First-principles data

In experiments on unstrained AlP (zincblende, F-43m), the zone-centre TO phonon is 54.5 meV, or 440 cm⁻¹. Calculations on zinc-blende AlP [F-43m, no. 216] (+2% uniaxial strain along [110]) with DFT-PBEsol (remark: without LO-TO splitting) yield a maximum zone-center phonon frequency (no LO-TO splitting) of 434 1/cm.
With BEEF-vdW, we obtain for K2BaO2 [P-3m1, no. 164] (remark: without LO-TO splitting) a maximum zone-center phonon frequency (no LO-TO splitting) of 331 1/cm.